Calculated properties

| formula | space group | method | net moment [μB/atom] |
|---|---|---|---|
| hexagonal Ti$_{5}$Sn$_{3}$O | P6$_{3}$/mcm | DFT-r2SCAN | 0.00 |
| monoclinic Bi$_{4}$ZnO$_{9}$ | P2/c | DFT-r2SCAN | 0.00 |